Computed values

With PET-OMat-S (machine-learned potential), we obtain for CuNiCo6Al4 [I4/mmm] (remark: doubtful: the cell and its end members may not have kept one structure) a ΔH_mix relative to CuCo3Al2 (P4/mmm) and NiCo3Al2 (P4/mmm) of 3.382 meV/atom.